- As2SrTe [Cmcm]: r2SCAN+rVV10 mass density 5.03 g/cm³, E_compound − E_competing phases 31 meV per atom, cohesive energy per atom 3.63 eV per atom